Compound  Symmetry  System  Functional  DOS near EF (about ±0.2 eV) [states/eV per atom]
Ga2 In2 Se3 Te3  P2/m  -  HSE06+D3(BJ)  0.176
Cu3 In2  P-3m1  on the lattice of Ni3In2  PBEsol  0.228